Computed values

Q: What does DFT-HSE06 give for Al on C's site next to a vacancy of C in C (Fd-3m) (charge 0, spin 1/2, about Cs symmetry, nucleus: C with 4 C at 1.53 to 1.54 Å, 2.45 Å from the atom with the most spin, mean of 4 alike)?
A: The A(¹³C) principal value (smallest in magnitude) is 10.1 MHz, the middle principal component of the carbon-13 HFC tensor (ordered by magnitude) is 10.4 MHz, the ¹³C hyperfine tensor eigenvalue with the largest absolute value is 20.2 MHz and the core spin-polarisation contribution to the ¹³C Fermi contact term is -3.29 MHz.

Task: estimate the DFT-HSE06 result for aluminum on the silicon site adjacent to boron on the carbon site in 4H-silicon carbide (P63mc) (4H polytype, charge -1, spin 1/2, on the hexagonal site of Si and the quasi-cubic site of C, about Cs symmetry, nucleus: C with 3 Si at 1.85 Å and 1 Al at 1.96 Å, 3.29 Å from the atom with the most spin).
Answer: A(¹³C) principal value (smallest in magnitude) 6.00 MHz, middle principal component of the carbon-13 HFC tensor (ordered by magnitude) 6.43 MHz, ¹³C hyperfine tensor eigenvalue with the largest absolute value 16.5 MHz and core spin-polarisation contribution to the ¹³C Fermi contact term -3.29 MHz